First-principles data

compound; case; theory; remark; elastic stiffness constant C44 [GPa]; elastic stiffness constant C55 [GPa]; elastic stiffness constant C66 [GPa]
Pca2_1 ZrO2:Si with 3.12% Si on the cation sublattice and 1.56% uncompensated O vacancies on the O sublattice; stress-free, one quasi-random Zr31SiO63 cell, single domain, axis 1 the long one and 3 along the polarization as counted from fluorite; r²SCAN; not checked against measurements; 78; 73; 107
polar orthorhombic ZrO2 (space group 29) with cation-site Ba at 3.12% and compensating O vacancies on 1.56% of the O sublattice; (001) film at +3% biaxial strain, one quasi-random Zr31BaO63 cell, single domain, axis 1 the long one and 3 along the polarization as counted from fluorite; r2SCAN+rVV10; not checked against measurements; 72; 42; 74
polar orthorhombic (Pca21) Hf0.5Zr0.5O2 with Ca on 6.25% of the cation sites and compensating vacancies on 3.12% of the O sites; (001) film at 0% biaxial strain, one quasi-random Hf15Zr15Ca2O62 cell, single domain, axis 1 the long one and 3 along the polarization as counted from fluorite; LDA; not checked against measurements; 82; 79; 110
polar orthorhombic (Pca21) HfO2 with Zr on 75% of the cation sites, with the dopants filling adjacent cation planes in turn, normal to the polar phase's c axis; stress-free, Zr24Hf8O64 cell, single domain, axis 1 the long one and 3 along the polarization as counted from fluorite; LDA; not checked against measurements; 89; 96; 135
In- and Ta-codoped o-Hf0.5Zr0.5O2 (Pca2₁), In at 3.12% and Ta at 3.12% of the cation sublattice; stress-free, one quasi-random Hf15Zr15InTaO64 cell, single domain, axis 1 the long one and 3 along the polarization as counted from fluorite; HSE; not checked against measurements; 93; 84; 127
polar orthorhombic ZrO2 (space group 29) with cation-site Ga at 6.25% and compensating O vacancies on 1.56% of the O sublattice; stress-free, one quasi-random Zr30Ga2O63 cell, single domain, axis 1 the long one and 3 along the polarization as counted from fluorite; r²SCAN; not checked against measurements; 69; 53; 91
polar orthorhombic (Pca2_1) ZrO2, La on 6.25% of cation sites, Gd on 6.25% of cation sites, compensating O vacancies on 3.12% of O sites; stress-free, one quasi-random Zr28La2Gd2O62 cell, single domain, axis 1 the long one and 3 along the polarization as counted from fluorite; r²SCAN; "not checked against measurements; the polar phase is strongly distorted"; 58; 54; 74
polar orthorhombic (Pca21) HfO2 with Nd on 6.25% of the cation sites and compensating vacancies on 1.56% of the O sites; (001) film at -2% biaxial strain, one quasi-random Hf30Nd2O63 cell, single domain, axis 1 the long one and 3 along the polarization as counted from fluorite; GGA-PBEsol; not checked against measurements; 88; 89; 130
polar orthorhombic (Pca21) HfO2 with Y on 6.25% of the cation sites, Ti on 3.12% of the cation sites and compensating vacancies on 1.56% of the O sites; stress-free, one quasi-random Hf29Y2TiO63 cell, single domain, axis 1 the long one and 3 along the polarization as counted from fluorite; LDA; not checked against measurements; 86; 88; 126
polar orthorhombic (space group No. 29) Hf0.5Zr0.5O2 with Sc on 6.25% of cation sites, compensating V_O on 1.56% and uncompensated V_O on 1.56% of O sites; stress-free, one quasi-random Hf15Zr15Sc2O62 cell, single domain, axis 1 the long one and 3 along the polarization as counted from fluorite; GGA-PBEsol; not checked against measurements; 80; 80; 114
polar orthorhombic (Pca21) Hf0.5Zr0.5O2 with Ce on 6.25% of the cation sites; (001) film at -2% biaxial strain, one quasi-random Hf15Zr15Ce2O64 cell, single domain, axis 1 the long one and 3 along the polarization as counted from fluorite; LDA; not checked against measurements; 91; 100; 145
polar orthorhombic (Pca21) HfO2 with Al on 12.5% of the cation sites and compensating vacancies on 3.12% of the O sites, with the dopants filling adjacent cation planes in turn, normal to the polar phase's b axis; stress-free, Hf28Al4O62 cell, single domain, axis 1 the long one and 3 along the polarization as counted from fluorite; r²SCAN; not checked against measurements; 92; 69; 105
polar orthorhombic (Pca21) Hf0.5Zr0.5O2 with Al on 6.25% of the cation sites and compensating vacancies on 1.56% of the O sites; (111) film at -2% biaxial strain, one quasi-random Hf15Zr15Al2O63 cell, single domain, axis 1 the long one and 3 along the polarization as counted from fluorite; r²SCAN; "not checked against measurements; the polar phase is strongly distorted"; 30; 43; 54
orthorhombic (oIII, Pca2_1) ZrO2 with 3.12% of its oxygen sites left vacant without charge compensation; (111) film at 0% biaxial strain, Zr32O62 cell, single domain, axis 1 the long one and 3 along the polarization as counted from fluorite; r²SCAN; not checked against measurements; 85; 85; 122
polar orthorhombic ZrO2 (space group 29) with cation-site Tb at 6.25% and compensating O vacancies on 1.56% of the O sublattice; stress-free, one quasi-random Zr30Tb2O63 cell, single domain, axis 1 the long one and 3 along the polarization as counted from fluorite; r²SCAN; not checked against measurements; 75; 72; 106
polar orthorhombic (Pca21) Hf0.5Zr0.5O2 with Sc on 6.25% of the cation sites and compensating vacancies on 1.56% of the O sites; (001) film at +2% biaxial strain, one quasi-random Hf15Zr15Sc2O63 cell, single domain, axis 1 the long one and 3 along the polarization as counted from fluorite; GGA-PBEsol; not checked against measurements; 76; 65; 95
polar orthorhombic (Pca21) Hf0.5Zr0.5O2 with Ca on 3.12% of the cation sites and compensating vacancies on 1.56% of the O sites; (001) film at -1% biaxial strain, one quasi-random Zr16Hf15CaO63 cell, single domain, axis 1 the long one and 3 along the polarization as counted from fluorite; GGA-PBEsol; not checked against measurements; 83; 85; 122
yttrium-substituted HfO2 in the polar oIII phase (Pca2_1, 12.5 cat.% dopant aggregated on neighboring cation sites, compensated by V_O on 3.12% of the O sublattice); stress-free, Hf28Y4O62 cell, single domain, axis 1 the long one and 3 along the polarization as counted from fluorite; r2SCAN+rVV10; not checked against measurements; 78; 64; 103
polar orthorhombic HfO2 (space group 29) with cation-site In at 6.25% and compensating O vacancies on 1.56% of the O sublattice; stress-free, one quasi-random Hf30In2O63 cell, single domain, axis 1 the long one and 3 along the polarization as counted from fluorite; r²SCAN; not checked against measurements; 90; 84; 121
polar orthorhombic HfO2 (space group 29) with cation-site Sm at 12.5% and compensating O vacancies on 3.12% of the O sublattice; stress-free, one quasi-random Hf28Sm4O62 cell, single domain, axis 1 the long one and 3 along the polarization as counted from fluorite; GGA-PBEsol; not checked against measurements; 74; 54; 98
polar orthorhombic ZrO2 (space group 29) with cation-site Ca at 3.12% and compensating O vacancies on 1.56% of the O sublattice; (001) film at -3% biaxial strain, one quasi-random Zr31CaO63 cell, single domain, axis 1 the long one and 3 along the polarization as counted from fluorite; LDA; not checked against measurements; 84; 94; 136
polar orthorhombic (Pca21) ZrO2 with Gd on 6.25% of the cation sites, Ce on 3.12% of the cation sites and compensating vacancies on 1.56% of the O sites; stress-free, one quasi-random Zr29Gd2CeO63 cell, single domain, axis 1 the long one and 3 along the polarization as counted from fluorite; GGA-PBEsol; not checked against measurements; 73; 70; 100
polar orthorhombic (space group No. 29) ZrO2 with Y on 6.25% of cation sites, compensating V_O on 1.56% and uncompensated V_O on 3.12% of O sites; stress-free, one quasi-random Zr30Y2O61 cell, single domain, axis 1 the long one and 3 along the polarization as counted from fluorite; HSE; not checked against measurements; 82; 72; 104
Al- and Ta-codoped o-Hf0.5Zr0.5O2 (Pca2₁), Al at 3.12% and Ta at 3.12% of the cation sublattice; stress-free, one quasi-random Hf15Zr15AlTaO64 cell, single domain, axis 1 the long one and 3 along the polarization as counted from fluorite; HSE; not checked against measurements; 90; 79; 121
polar orthorhombic ZrO2 (space group 29) with cation-site Sr at 3.12% and compensating O vacancies on 1.56% of the O sublattice; (111) film at +1% biaxial strain, one quasi-random Zr31SrO63 cell, single domain, axis 1 the long one and 3 along the polarization as counted from fluorite; LDA; not checked against measurements; 80; 78; 109
orthorhombic Pca2₁ HfO2 with Zr on 25% of cation sites, the dopants ordered in consecutive neighbouring cation planes perpendicular to the polar phase's b axis; stress-free, Hf24Zr8O64 cell, single domain, axis 1 the long one and 3 along the polarization as counted from fluorite; LDA; not checked against measurements; 94; 101; 142
polar orthorhombic Hf0.5Zr0.5O2 (space group 29) with cation-site La at 6.25% and compensating O vacancies on 1.56% of the O sublattice; (001) film at -2% biaxial strain, one quasi-random Hf15Zr15La2O63 cell, single domain, axis 1 the long one and 3 along the polarization as counted from fluorite; GGA-PBEsol; not checked against measurements; 83; 84; 123
polar orthorhombic (Pca21) ZrO2 with Lu on 6.25% of the cation sites and Ta on 6.25% of the cation sites; stress-free, one quasi-random Zr28Lu2Ta2O64 cell, single domain, axis 1 the long one and 3 along the polarization as counted from fluorite; r²SCAN; not checked against measurements; 85; 82; 120
polar orthorhombic (Pca21) HfO2 with Ti on 6.25% of the cation sites; (001) film at +1% biaxial strain, one quasi-random Hf30Ti2O64 cell, single domain, axis 1 the long one and 3 along the polarization as counted from fluorite; r2SCAN+rVV10; not checked against measurements; 91; 77; 124
Hf0.5Zr0.5O2 in space group Pca2₁ (No. 29); (101) film at 0% biaxial strain, one quasi-random Hf16Zr16O64 cell, single domain, axis 1 the long one and 3 along the polarization as counted from fluorite; r²SCAN; not checked against measurements; 92; 89; 130
polar orthorhombic ZrO2 (space group 29) with cation-site Ni at 6.25% and compensating O vacancies on 3.12% of the O sublattice; stress-free, one quasi-random Zr30Ni2O62 cell, single domain, axis 1 the long one and 3 along the polarization as counted from fluorite; HSE; not checked against measurements; 72; 62; 88
Sc,F-codoped polar orthorhombic Hf0.5Zr0.5O2 (Pca2₁) with Sc on 6.25% of cation sites and F on 3.12% of anion sites; stress-free, one quasi-random Hf15Zr15Sc2O62F2 cell, single domain, axis 1 the long one and 3 along the polarization as counted from fluorite; r2SCAN+rVV10; not checked against measurements; 91; 92; 129